[HSE06 ΔSCF on r²SCAN+rVV10 geometries] bare amorphous Al2O3, Cl atom (in Cl3Ti; bonded to Ti; Cl-Ti 2.22 Å) of reacted TiCl4 (split into Cl3Ti (on Al and O) and Cl (on Al)), coverage 0.90 per nm² (remark: its lab check passed, but had no case like this; one small patch, and a learned potential made the glass; other products may be lower): core-level Cl 2p3/2 binding energy (from the vacuum level of the adsorbate-free surface, calibrated to one measured line) = 204.90 eV
[r²SCAN ΔSCF on r²SCAN+rVV10 geometries] Ir(111) slab with a p(2×2) array of O adatoms in threefold fcc positions (¼ monolayer), Cl atom (in ClGe; bonded to Ge) of reacted GeCl4 (split into ClGe (on Ir) and 3 × Cl (on Ir)), coverage 0.98 × 10¹⁴ cm⁻² (remark: its lab check passed, but had no case like this; other products may be lower): core-level Cl 2p3/2 binding energy (from the Fermi level, calibrated to one measured line) = 198.24 eV
[PBEsol ΔSCF on r²SCAN+rVV10 geometries] bare Mo(110), Cl atom (bonded to 3 Mo of the surface) of the adsorbed product of the step SiH2Cl2 → SiH2Cl* + Cl*, coverage 0.89 per nm² (remark: its lab check passed, but had no case like this; the product may have lower forms): core-level Cl 2p3/2 binding energy (from the Fermi level, calibrated to one measured line) = 199.45 eV
[RPBE ΔSCF on r²SCAN+rVV10 geometries] clean Ru(0001), Cl atom (bonded to Si) of intact adsorbed SiCl4, coverage 0.99 × 10¹⁴ cm⁻² (remark: its lab check passed, but had no case like this; at best metastable, as a reacted form is lower; a charge-transfer final state, so the main line may lie higher): core-level Cl 2p3/2 binding energy (from the Fermi level, calibrated to one measured line) = 200.61 eV
[PBEsol ΔSCF on r²SCAN+rVV10 geometries] bare amorphous InGaZnO4, Cl atom (bonded to Si, and to Ga of the surface) of intact adsorbed SiHCl3, coverage 0.86 per nm² (remark: its lab check passed, but had no case like this; one small patch, and a learned potential made the glass; partly dissociated, with a bond stretched by over 18%; at best metastable, as a reacted form is lower): core-level Cl 2p3/2 binding energy (from the vacuum level of the adsorbate-free surface, calibrated to one measured line) = 205.14 eV
[PBEsol ΔSCF on r²SCAN+rVV10 geometries] low-cristobalite SiO₂ (101) facet terminated by single silanols at 4.9/nm², Cl atom (in Cl2H2MoNO; bonded to Mo; accepting an H bond from O; one of 2 alike) of the adsorbed product of the step O-MoOCl3* + NH3 → O-MoOCl2(NH2)* + HCl (earlier: MoOCl4 binds at O-H and loses Cl as HCl), coverage 0.61 × 10¹⁴ cm⁻² (remark: its lab check passed, but had no case like this; the product may have lower forms): core-level Cl 2p3/2 binding energy (from the vacuum level of the adsorbate-free surface, calibrated to one measured line) = 204.39 eV
[PBEsol ΔSCF on r²SCAN+rVV10 geometries] clean Cu(111), Cl atom (bonded to Al, and to Cu of the surface; one of 2 alike) of intact adsorbed AlCl3, coverage 1.14 × 10¹⁴ cm⁻² (remark: its lab check passed, but had no case like this): core-level Cl 2p3/2 binding energy (from the Fermi level, calibrated to one measured line) = 198.54 eV
[HSE06 ΔSCF on r²SCAN+rVV10 geometries] (110) face of silicon whose topmost atoms each carry a single hydrogen atom, Cl atom (in ClMoO2; bonded to Mo) of the adsorbed product of the step Si-H* + MoO2Cl2 → Si-MoO2Cl* + HCl, coverage 0.80 × 10¹⁴ cm⁻² (remark: its lab check passed, but had no case like this; the product may have lower forms; less sure, as electrons probably drifted into a level that the hole pulls down): core-level Cl 2p3/2 binding energy (from the vacuum level of the adsorbate-free surface, calibrated to one measured line) = 204.03 eV
[PBEsol ΔSCF on r²SCAN+rVV10 geometries] clean (0001) surface of hexagonal La₂O₃, Cl atom (bonded to 3 La of the surface) of the adsorbed product of the step MoO2Cl2 → MoO2Cl* + Cl*, coverage 0.83 × 10¹⁴ cm⁻² (remark: its lab check passed, but had no case like this; the product may have lower forms; a little less sure, as it converged slowly): core-level Cl 2p3/2 binding energy (from the vacuum level of the adsorbate-free surface, calibrated to one measured line) = 203.18 eV
[PBEsol ΔSCF on r²SCAN+rVV10 geometries] bare RuAl(110), Cl atom (in Cl3OW; bonded to W, and to Al and 2 Ru of the surface) of reacted WOCl4 (split into Cl3OW (on Al and Ru) and Cl (on Al and Ru)), coverage 1.00 per nm² (remark: its lab check passed, but had no case like this; other products may be lower): core-level Cl 2p3/2 binding energy (from the Fermi level, calibrated to one measured line) = 199.04 eV